With r²SCAN, we obtain for SrPt2In3 in Cmcm a reflectance (450 nm) of 52 %, a reflectance (550 nm) of 55 %, a reflectance (633 nm) of 54 % and a reflectance (650 nm) of 54 %.